DFT results

Calculations on SrMg2ZnIn4 (R-3m) with DFT-r2SCAN yield an interband ε2 at 0.5 eV of 119, an interband ε2 at 0.75 eV of 118, an interband ε2 at 1 eV of 75, an interband ε2 at 1.25 eV of 43, an interband ε2 at 1.5 eV of 36 and an interband ε2 at 2 eV of 24.
With DFT-r2SCAN, we obtain for Ni4BP (P4/mmm) an interband ε2 at 3 eV of 11 and an interband ε2 at 5 eV of 7.3.
With DFT-r2SCAN, we obtain for Zr5Si3 (I4/mcm) an interband ε2 at 0.5 eV of 68, an interband ε2 at 0.75 eV of 53, an interband ε2 at 1 eV of 37, an interband ε2 at 1.25 eV of 24, an interband ε2 at 1.5 eV of 17 and an interband ε2 at 2 eV of 14.
With r2SCAN+rVV10, we obtain for Sr2In2Bi2P (C2/m) an interband ε2 at 0.5 eV of 35, an interband ε2 at 0.75 eV of 16, an interband ε2 at 1 eV of 14, an interband ε2 at 1.25 eV of 16, an interband ε2 at 1.5 eV of 14 and an interband ε2 at 2 eV of 11.
Calculations on NbGa2Al (I4/mmm) with DFT-r2SCAN yield an interband ε2 at 0.5 eV of 8.9, an interband ε2 at 0.75 eV of 9.2, an interband ε2 at 1 eV of 11, an interband ε2 at 1.25 eV of 12, an interband ε2 at 1.5 eV of 21 and an interband ε2 at 2 eV of 21.
Calculations on Ba2Ag4SnSb3 (P-4m2) with r2SCAN+rVV10 yield an interband ε2 at 0.5 eV of 78, an interband ε2 at 0.75 eV of 30, an interband ε2 at 1 eV of 17, an interband ε2 at 1.25 eV of 11, an interband ε2 at 1.5 eV of 7.0 and an interband ε2 at 2 eV of 9.2.
With DFT-r2SCAN, we obtain for HoMn12 (I-4m2) an interband ε2 at 0.5 eV of 32, an interband ε2 at 0.75 eV of 42, an interband ε2 at 1 eV of 35, an interband ε2 at 1.25 eV of 33, an interband ε2 at 1.5 eV of 27 and an interband ε2 at 2 eV of 17.
With DFT-r2SCAN, we obtain for ZrPd5Zn (P4/mmm) an interband ε2 at 3 eV of 16 and an interband ε2 at 5 eV of 7.7.
With DFT-r2SCAN, we obtain for LaPdAl (P-62m) an interband ε2 at 3 eV of 11 and an interband ε2 at 5 eV of 8.2.
Calculations on BaZn3Al2 (Cmcm) with DFT-r2SCAN yield an interband ε2 at 3 eV of 15 and an interband ε2 at 5 eV of 4.2.
With DFT-r2SCAN, we obtain for Ca4AuGa (C2/c) an interband ε2 at 3 eV of 3.5 and an interband ε2 at 5 eV of 4.5.
Calculations on Mg3Ag2Al7 (R-3m) with DFT-r2SCAN yield an interband ε2 at 0.5 eV of 125, an interband ε2 at 0.75 eV of 79, an interband ε2 at 1 eV of 54, an interband ε2 at 1.25 eV of 48, an interband ε2 at 1.5 eV of 51 and an interband ε2 at 2 eV of 32.